P63/mmc InSe(0001) on P-3m1 SrZn2P2(0001) by r2SCAN+rVV10 with HSE06 band edges -> valence offset (film less substrate) -1.26 eV, conduction offset (film less substrate) -1.58 eV